Simulation summary

Task: estimate the HSE06 on r2SCAN geometries result for a Ga atom (bonded to 4 O; 2.46 Å from the defect) at interstitial H (charge -1; as a hydroxyl; nearest metals Ga at 2.5 Å, In at 2.7 Å, In at 3.0 Å, Ga at 3.1 Å and Zn at 3.1 Å) in amorphous InGaZnO_x (In/Ga/Zn molar ratio 1/2/1) (remark: such values missed their lab check; a learned potential made the glass; it may ionize in a larger cell; metals trap two of the electrons, and in HSE06 such forms are almost never as stable as charge +1).
Answer: nuclear quadrupole coupling constant C_Q of ⁷¹Ga 14.1 MHz

Q: What does HSE06 hybrid DFT give for interstitial O in HfO2 (Pca21) (net spin 0 μB at charge +2 and 1 μB at charge +1, in a metastable form at charge +1) (remark: a lower electronic state was found; one charge is never the lowest (negative U); such values missed their lab check)?
A: The Franck–Condon relaxation energy in charge state +2 after a vertical transition from charge state +1 is 2.38 eV, the Huang-Rhys parameter for charge state +2, from the relaxed geometry of charge state +1 is 38, the effective phonon energy at charge +2, +2/+1 configuration coordinate is 61 meV, the Franck–Condon relaxation energy in charge state +1 after a vertical transition from charge state +2 is 3.46 eV, the Huang-Rhys parameter for charge state +1, from the relaxed geometry of charge state +2 is 98 and the effective phonon energy at charge +1, +2/+1 configuration coordinate is 34 meV.

Task: estimate the r2SCAN meta-GGA result for Pt at the Σ5 (210)[001] symmetric tilt grain boundary in fcc Cu (one solute atom per 0.86 nm²) (remark: only its sign was checked against measurements).
Answer: Rice-Wang change in work of separation per solute atom, solute left in its as-cleaved position (negative if embrittling) 0.65 eV and solute-induced change in work of separation, without solute migration to a more stable surface site 0.12 J/m2

Task: estimate the PBE0-D3(BJ)/SMD//B3LYP-D4 result for the aqueous Al(OH)F(H2O)-NHAl(OH)2(H2O) + HF2⁻ reaction (Al–N cleavage, AlN cluster model) (3 additional explicit water molecules, 1 M etchant, pathway in which the metal first binds the incoming group) (remark: this method missed its lab check; the change with temperature is unreliable; rough, as its top isn't a saddle; the metal has fewer neighbors than in many solids, so may react far more easily than its film; the metal may hold too few waters; ωB97M-V's barriers on metals are below measured ones; forms with a further bridge, which can be much lower, were left out).
Answer: log10 of the pseudo-first-order Eyring rate constant per bond in s⁻¹ at 80 °C and 1 mol/L etchant 7.4

Q: What does HSE06-D3(BJ)//r2SCAN+rVV10 give for the ligand transfer F* + NbCl5 → Cl* + NbFCl4, which hands Cl to a top Ga atom (originally bonded to 5 F) on GaF3(01-12), fivefold site (2.01 nm² slab cell) (remark: r2SCAN+rVV10 missed its lab check on barriers; a lower path may exist; a more strongly bound state lies off this path; no saddle was found; the ligand ends on another atom)?
A: The maximum energy climb along the path through desorption, from any state to a later one is 1.22 eV.

Task: estimate the RPBE//rev-vdW-DF2 result for the reaction Pt(CH2CHCH2)2* → Pt(CH2CHCH2)(CH2CHCH)* + H* on Si-terminated PtSi(011) (axes b < a < c) precovered with 3.8 N(CH3)2 per nm² (1.58 nm² cell).
Answer: transition-state level on the energy profile, with the gas-phase reactant as zero 2.78 eV

Q: What does r2SCAN+rVV10//rev-vdW-DF2 give for CHOH adsorbed on Ru(10-15) in the presence of 1.8 preadsorbed ethylbenzene molecules per nm² (1.69 nm² cell, PhEt: ethylbenzene) (remark: the same calculation in rev-vdW-DF2 missed its lab check on clean surfaces; the clean surface's cell may differ in width)?
A: The change in E_ads with respect to the pristine surface (positive = less strongly bound) is 0.05 eV.

Q: What does PBEsol on HSE06 geometries give for an O vacancy (charge 0; 0.6 Å into the amorphous SiO2 from the interface at the C face (000-1) of 4H-SiC; nearest its centre are Si at 1.0 Å, C at 1.2 Å and O at 1.8 Å) in a stack of nitrided SiO2 on the polar faces of 4H-SiC (remark: atoms' shifts narrowly missed their lab check; one small model of the interface; a lower structure may be missing)?
A: The initial-state N 1s BE with the defect minus that without it, for one atom 3.5 Å from the defect center is -0.11 eV, the initial-state O 1s BE with the defect minus that without it, for one atom 3.6 Å from the defect center is -0.02 eV, the initial-state ΔBE(Si 2p) due to the defect (single atom, lower ΔBE of 2 site types 3.7 Å from defect center) is 0.01 eV and the initial-state Si 2p core-level shift (CLS) in binding energy due to the defect for a single atom at 3.7 Å from its centre (higher in value of 2 inequivalent sites there) is 0.08 eV.

Task: estimate the optB86b-vdW on r2SCAN geometries result for K migration by the vacancy mechanism in Zr (P63/mmc) (on Zr's site, paired with a vacancy of Zr) (remark: not checked against measurements).
Answer: migration energy for three-dimensional diffusion 0.94 eV, E_saddle,max (solute hops) − E_min (solute–vacancy pair) 0.94 eV and solute–vacancy binding enthalpy at 0 K (positive when the pair is bound) 0.59 eV

Task: estimate the LAK on r2SCAN geometries result for a Zn atom (bonded to 4 O at 1.91 to 2.12 Å) in amorphous InGaZnO_x (In/Ga/Zn molar ratio 5/1/3) (defect-free, melt-quenched sample 6) (remark: such values missed their lab check; a learned potential made the glass).
Answer: zinc-67 quadrupolar coupling C_Q 26.4 MHz

Task: estimate the r2SCAN+rVV10 result for the band of the rock of SiH3 bonded to O (mixed with the skeletal bend at SiH3 bonded to O; 2 modes per cell) at the reacting site before the step O-SiH3* + H2O → O-SiH2(OH)* + H2 (earlier: SiH3(NiPr2) binds at O-H and loses NiPr2 as HNiPr2) on amorphous InGaZnO4 with 6.9 OH per nm² (1.2 nm² cell) (remark: such values missed their lab check in r2SCAN+rVV10; one small patch, and a learned potential made the glass).
Answer: intensity-weighted mean harmonic frequency 730 cm-1 and harmonic frequency with H replaced by D 562 cm-1

Q: What does r2SCAN on PBEsol geometries give for randomly placed Cu atoms on W sites in tungsten carbide (P-6m2, hexagonal) (concentration 6% on the tungsten sublattice, 2.9 per 100 sites overall)?
A: The estimated relative weight of W states in the Fermi-level PDOS is 76 %, the estimated relative weight of C states in the Fermi-level PDOS is 17 % and the estimated relative weight of Cu states in the Fermi-level PDOS is 6 %.